First-principles data

Compound & Space group & System & Theory & Remark & Calculated direct gap E$_g$,dir [eV] & expt. \\
\hline
HBiSe2O6 & Cmc21 & - & HLE16 & - & 3.900 & - \\
BaTlSb (barium thallium antimonide) & P6$_3$mc, no. 186 & (10-10) surface plane, 12.6 Å film & HISS & - & 0.772 & - \\
GaB$_2$P$_3$ & Imm2, no. 44 & (100) surface plane, 8.4 Å film & DFT-PBEsol & - & 0.754 & - \\
ZnO (zinc oxide) & R3m, no. 160 & (11-20) surface plane, 9.7 Å film & HISS & - & 3.697 & bulk ZnO (P63mc): band gap = 3.37 eV (300 K) \\
MgBeSe$_2$ (magnesium beryllium selenide) & Cm, no. 8 & (010) surface plane, 3.8 Å film & hybrid DFT (HSE06) & - & 4.281 & - \\
LuCuO$_3$ (lutetium copper oxide) & Pnma, no. 62 & - & hybrid DFT (HSE06) & - & 1.824 & - \\
BaZnO$_2$ (barium zinc oxide) & Pnma, no. 62 & (100) surface plane, 14.9 Å film & HISS+SOC & - & 2.946 & - \\
CsLiCdO$_2$ (cesium lithium cadmium oxide) & P-1, no. 2 & (010) surface plane, 22.5 Å film & hybrid DFT (HSE06) & - & 2.641 & - \\
SrTiN$_2$ (strontium titanium nitride) & - & (100) thin film, about 10 Å thick, with Zr for the outermost Ti & hybrid DFT (HSE06) & - & 2.111 & - \\
AgPbI$_3$ (silver lead iodide) & Cmc2$_1$, no. 36 & isolated sheet, 1 layer & HSE06+D3(BJ) & - & 3.330 & - \\
K-Tl compound KTl & - & (11-20) thin film, about 11 Å thick & HISS+SOC & doubtful: the gap is so narrow that the bands may be crossed or inverted & 0.118 & - \\
wurtzite MgS & P63mc & (11-20) surface, 6.0 Å film & GW (G0W0@r2SCAN) & - & 5.857 & - \\
NbVO$_5$ (niobium vanadium oxide) & P2$_1$/m, no. 11 & (010) surface plane, 5.5 Å film & hybrid DFT (HSE06) & - & 3.967 & - \\
SrTlO2Br & P21/m & (010) surface, 6.5 Å film & PBEsol+D3(BJ) & - & 2.060 & - \\
SrSn5Te6 & C2/m & (010) surface, 20.2 Å film & hybrid DFT (HSE06) & - & 0.745 & - \\
Sb3AsS6 & P21/m & sheet, 2 layers & optB86b-vdW & - & 0.606 & - \\